Computed values

Mo-Pd-In compound Mo3Pd25In4 (Fm-3m), compare: mixture by PBEsol => PBEsol equilibrium volume 15.12 A^3/atom, PBEsol formation energy -0.250 eV/atom, highest PBEsol on-site magnetic moment 0.00 μ_B
Zr2TiVN4 (zirconium titanium vanadium nitride) (R-3m), compare: mixture by PBEsol => PBEsol equilibrium volume 10.37 A^3/atom, PBEsol formation energy -1.676 eV/atom, highest PBEsol on-site magnetic moment 0.82 μ_B
Ag8Ru8O27 (silver ruthenium oxide) (C222), compare: elements by PBEsol => PBEsol equilibrium volume 11.69 A^3/atom, PBEsol formation energy -0.658 eV/atom, highest PBEsol on-site magnetic moment 0.00 μ_B
LaI2Cl (Cmcm), compare: mixture by PBEsol => PBEsol equilibrium volume 41.53 A^3/atom, PBEsol formation energy -1.856 eV/atom
Pb4Ru4O13 (F-43m), compare: elements by PBEsol => PBEsol equilibrium volume 12.65 A^3/atom, PBEsol formation energy -1.169 eV/atom, highest PBEsol on-site magnetic moment 0.00 μ_B
MgB2C2 (Cmce), compare: elements by PBEsol => PBEsol equilibrium volume 9.48 A^3/atom, PBEsol formation energy -0.144 eV/atom
Nb4WO13 (P1), compare: mixture by PBEsol => PBEsol equilibrium volume 11.97 A^3/atom, PBEsol formation energy -2.571 eV/atom
Li-In compound Li2In (P6/mmm), compare: structure by PBEsol => PBEsol equilibrium volume 17.93 A^3/atom, PBEsol formation energy -0.297 eV/atom
B2 RhBe, compare: elements by PBEsol => PBEsol equilibrium volume 10.43 A^3/atom, PBEsol formation energy -0.613 eV/atom
Sc6Hf2WC8 (scandium hafnium tungsten carbide) (P-31m), compare: mixture by PBEsol => PBEsol equilibrium volume 12.77 A^3/atom, PBEsol formation energy -0.599 eV/atom
Sn16OTe15 (Im-3m), compare: mixture by PBEsol => PBEsol equilibrium volume 30.07 A^3/atom, PBEsol formation energy -0.268 eV/atom
Nd3Ru4Ge13 (Pm-3n), compare: mixture by PBEsol (remark: 4f levels left out) => PBEsol equilibrium volume 18.36 A^3/atom, PBEsol formation energy -0.481 eV/atom